First-principles data

r²SCAN+rVV10 predicts that a single Si adatom on uncoated GaN(101̄0) has a closest N separation at the diffusion saddle point (lowest-barrier hop) of 1.94 Å, a Δz from the clean surface's topmost atom, at the saddle point of the hop with the lowest activation energy of 1.40 Å, a net Bader charge at the saddle point of the lowest-energy hopping path of 1.06 e and a magnitude of the adatom's Hirshfeld spin moment at the transition state of the lowest-barrier hop of 0.03 Bohr magnetons.